Formula  Symmetry  System  Functional  Remark  Surface formation energy [J/m2]
YFeSi  P4/nmm  (100) surface, 6.0 Å film  PBEsol+SOC  -  1.90
(100) Ti<sub>2</sub>BN surface  Cmcm, #63  thickness t = 7.8 Å  r²SCAN  -  3.07
(10-10) NiMn<sub>3</sub> surface  P6<sub>3</sub>/mmc, #194  thickness t = 8.5 Å  GGA-PBEsol  -  3.10
(101) CuMgBa surface  P4/nmm, #129  thickness t = 7.8 Å  SG4  doubtful: it includes the strain energy of another functional's geometry  0.64
(001) FeGeO<sub>3</sub> clinopyroxene surface  -  thickness t = 10.0 Å  PET-OMat-S (machine-learned potential)  -  0.99
(100) ThCr2Si2-type Co<sub>2</sub>SrSi<sub>2</sub> surface  -  thickness t = 7.8 Å  HSE  doubtful: it includes the strain energy of another functional's geometry  1.60
(100) Pt<sub>2</sub>FeW surface  I4/mmm, #139  thickness t = 3.8 Å  vdW-DF-C09  doubtful: it includes the strain energy of another functional's geometry  3.10
(111) AuCu3-type Sn<sub>3</sub>U surface  -  thickness t = 5.2 Å  DFT-LDA  not the ground state; doubtful: it includes the strain energy of another functional's geometry  1.10